First-principles data

At the r²SCAN level, FePd3 (No. 59) shows a density of 10.83 g/cm³, an energy above competing phases of 12 meV/atom, a cohesive energy of 4.39 eV/atom and a states at Fermi level of 0.42 per eV per atom.
According to r²SCAN, GaMg2N12Ti9 (No. 164) has a density of 5.22 g/cm³, an energy above competing phases of 71 meV/atom, a cohesive energy of 6.07 eV/atom and a states at Fermi level of 0.30 per eV per atom.
According to r²SCAN, tetragonal germanium monophosphide(100) surface (No. 107) has a surface energy of 0.4 J/m2.
At the r²SCAN level, half-Heusler MnIrSb (F-43m) shows a calculated band gap of 0.0 eV.